DFT results

1. PtSe2, sheet, +0.75% biaxial strain in its plane: GFN1-xTB (tight binding) calculated band gap 1.03 eV
2. Al$_{2}$In$_{2}$Sr (Imm2, No. 44): GGA-PBEsol ρ 4.958 g/cc, average nearest-neighbor distance ⟨d$_{NN}$⟩ 2.859 angstrom, length of lattice vector a 4.636 angstrom, b-axis length 4.647 angstrom, unit-cell parameter c 11.54 angstrom, mean distance d$_{avg}$ of the 16 nearest atoms from the Sr site 3.622 angstrom
3. Ge (P4$_{3}$2$_{1}$2, No. 96): PET-MAD-S 1.6 (machine-learned potential) G$_{VRH}$ 42.20 GPa, Hill Young's modulus E$_{H}$ 101.3 GPa, C11 142.4 GPa, C12 25.96 GPa, C13 28.69 GPa, C33 75.54 GPa; vs lab value: Ge (Fd-3m): shear modulus = 55 GPa (polycrystal, 298 K), Young's modulus = 132 GPa
4. WNb$_{3}$C$_{2}$ (Cm, No. 8): SCAN calculated band gap 0.00 eV